Computed values

With rSCAN, we obtain for V4GaB (P4/mcc) (remark: doubtful: it includes the strain energy of another functional's geometry) a formation energy of -0.4 eV/atom.
Calculations on Ag2ZnGeSe3Te (Cm) with DFT (r2SCAN) yield a formation energy of -0.3 eV/atom.
Calculations on Ba2PdCu3Ga4 (P-4m2) with DFT-PBEsol yield a formation energy of -0.3 eV/atom.
Calculations on Ga5P2AsSb2 (Imm2) with r2SCAN+D3(BJ) yield a formation energy of -0.3 eV/atom.
With DFT-PBEsol, we obtain for BaSrMgGa2As4 (Cm) a formation energy of -0.7 eV/atom.
Calculations on Li4ZrS4 (I-42m) with DFT (r2SCAN) yield a formation energy of -1.5 eV/atom.
With DFT (LDA), we obtain for Au2SnS2Se (Cmc21) a formation energy of -0.1 eV/atom.
Calculations on Y4Sn5Ge (C2/m) with PET-MAD-S 1.6 (machine-learned potential) yield a formation energy of -0.7 eV/atom.
Calculations on Li3VS3Te (R3m) with SevenNet-l3i5 (machine-learned potential) yield a formation energy of -1.0 eV/atom.
Calculations on Ti4CoNi3 (P-1) (P-1 order with 50% unlike pairs) with r2SCAN+rVV10 yield a formation energy of -0.4 eV/atom.
Calculations on TaCu3 (P6_3/mmc) with DFT (LDA) (remark: doubtful: it includes the strain energy of another functional's geometry) yield a formation energy of 0.2 eV/atom.
Calculations on ScAl6BSb8 (P3m1) with SevenNet-l3i5 (machine-learned potential) yield a formation energy of -0.1 eV/atom.
With PET-OMat-S (machine-learned potential), we obtain for Fe8PtNi (P3m1) a formation energy of 0.1 eV/atom.
Calculations on TaW3Se5Te3 (P3m1) with PET-OMat-S (machine-learned potential) (remark: doubtful: it includes the strain energy of another functional's geometry) yield a formation energy of -0.2 eV/atom.
Calculations on NiAgGa4 (P4/mmm) with WC (remark: doubtful: it includes the strain energy of another functional's geometry) yield a formation energy of -0.1 eV/atom.
Calculations on Ti3S3Se2Te (P3m1) with MS1 (remark: doubtful: it includes the strain energy of another functional's geometry) yield a formation energy of -1.2 eV/atom.
With DFT (LDA), we obtain for WNi3 (Pmmn) (remark: doubtful: it includes the strain energy of another functional's geometry) a formation energy of -0.2 eV/atom.
With hybrid DFT (HSE06), we obtain for Pt3SSe2Te3 (P3m1) (remark: doubtful: it includes the strain energy of another functional's geometry) a formation energy of -0.4 eV/atom.
With r2SCAN+rVV10, we obtain for KHgPS4 (I-4) (remark: doubtful: it relaxed to a cell whose proportions differ from the given one's by over 8%) a formation energy of -0.6 eV/atom.
Calculations on Ir4Zn3Si (I4/mmm) with DFT (r2SCAN) yield a formation energy of -0.4 eV/atom.
Calculations on SrIr2Si2 (I4/mmm) with hybrid DFT (HSE06) (remark: doubtful: it includes the strain energy of another functional's geometry) yield a formation energy of -1.0 eV/atom.
Calculations on Y2AuPd3 (P4mm) with DFT-PBEsol yield a formation energy of -0.8 eV/atom.
With r2SCAN+rVV10, we obtain for Zr3TaC2 (P-3m1) (remark: doubtful: it includes the strain energy of another functional's geometry) a formation energy of -0.7 eV/atom.
With PET-MAD-S 1.6 (machine-learned potential), we obtain for GeIn4STe6 (P-3m1) (remark: doubtful: it includes the strain energy of another functional's geometry) a formation energy of -0.3 eV/atom.